DFT results

crystal	method	result
Fm-3m NaI(100) on I-43d Bi4Si3O12(100)	r²SCAN+rVV10 with HSE06 band edges	Ev(NaI) - Ev(Bi4Si3O12) 1.32 eV; Ec(NaI) - Ec(Bi4Si3O12) 0.955 eV
CuPN2(101)/SiC(110) (F-43m)	r²SCAN+rVV10	work per unit area to separate the interface into two free surfaces 2.86 J/m²; shortest interfacial contact distance 1.73 Å; interface dipole -0.510 eV